Calculated properties

r²SCAN predicts that AlSrSi [P6̄m2] has a mean atomic volume of 24.9 Å³/atom.